DFT results

## Zr5BiP2 in I4/mcm
r2SCAN results
energy of formation: -1.1 eV/atom